crystal	space group	method	compression modulus [GPa]
hexagonal LaC₉ (lanthanum carbide)	P6/mmm	r²SCAN+rVV10	147
rhombohedral intermetallic ScNbFeAl₃	R3m	DFT (r2SCAN)	120
orthorhombic KNd₂CuS₄ (potassium neodymium copper sulfide)	Cmcm	DFT (r2SCAN)	52
tetragonal Ga₂SiTe	P4̄m2	r²SCAN+rVV10	60